Simulation summary

Bi at the Σ5 (210)/[001] symmetric tilt GB in body-centred cubic Mo (one solute atom per 0.89 nm²) was studied in PBEsol (remark: the same calculation in r2SCAN missed its lab check), where its min E$_{seg}$ vs. substitutional solute in bulk Mo (E$_{seg}$ < 0: segregation favored) equals -1.42 eV.